DFT results

r2SCAN+rVV10 gives a slab model of the orthorhombic Pca21 ZrO2 (001) surface (free-standing, 3 cation layers) (c as the polar axis, unpassivated) (remark: not checked against measurements; it may have no barrier to the lower form; only metastable) an ECN of cation layer 1 from the P+ surface of 4.7, an ECN of cation layer 2 from the P+ surface of 6.2 and an ECN of cation layer 3 from the P+ surface of 5.0.
r2SCAN+rVV10 predicts that a free-standing α-PbO2-type (Pbcn) GeO2(110) slab with 8 cation layers (Miller indices referred to a 4.3 × 5.3 × 4.8 Å cell, clean surface) (remark: not checked against measurements) has a layer-resolved ECoN averaged over both slab faces, cation layer 1 from the surface of 5.4, a layer-resolved ECoN averaged over both slab faces, cation layer 2 from the surface of 5.9, a layer-resolved ECoN averaged over both slab faces, cation layer 3 from the surface of 6.0 and a layer-resolved ECoN averaged over both slab faces, cation layer 4 from the surface of 6.0.
r2SCAN+rVV10 predicts that a (100) slab in vacuum with 8 cation layers cleaved from bulk rock-salt GaN (space group Fm-3m) (2×2 supercell, 3 H2O adsorbed on each surface per 36 Å² cell) (remark: not checked against measurements; it may have no barrier to the lower form; only metastable) has a layer-resolved ECoN averaged over both slab faces, cation layer 1 from the surface of 5.0, a layer-resolved ECoN averaged over both slab faces, cation layer 2 from the surface of 5.9, a layer-resolved ECoN averaged over both slab faces, cation layer 3 from the surface of 5.9 and a layer-resolved ECoN averaged over both slab faces, cation layer 4 from the surface of 6.0.
r2SCAN+rVV10 gives an unsupported (010) nanosheet of 9 cation layers taken from the θ polymorph of Al2O3 (C2/m) (Miller indices referred to a 11.8 × 2.9 × 5.6 Å cell, clean surface) (remark: not checked against measurements) a layer-resolved ECoN averaged over both slab faces, cation layer 1 from the surface of 4.2.